First-principles data

When cattierite (cobalt disulfide) (spins ferromagnetic) is calculated with DFT (PBEsol) (remark: doubtful), the magnetic moment per atom is 0.28 μB/atom. Measurements on CoS2 (pyrite, Pa-3) find a saturation moment per atom of 0.27 μB.

We ran DFT (PBE) on trigonal ordered Hf0.25Zr0.25Ti0.5W2 in No. 156 and found that its cell parameter a is 5.383 Å, its cell parameter along the c axis is 8.613 Å, its mass per unit volume is 14.11 g/cm3, its average nearest-neighbor distance is 2.789 Å, its minimum distance from Hf to its nearest neighbors is 3.130 Å and its d_max from Hf to its first coordination shell is 3.290 Å.